{"compound": "wolframite-type GaTaO4", "space_group": "P2/c", "method": "DFT-HSE06", "minimum first-shell coordination distance d_min of Ta [Å]": 1.897, "maximum first-shell Ta–neighbour separation r_max [Å]": 2.117}
{"compound": "TaHfTiGe6", "space_group": "P2", "method": "DFT-r2SCAN", "minimum first-shell coordination distance d_min of Ta [Å]": 2.693, "maximum first-shell Ta–neighbour separation r_max [Å]": 2.893}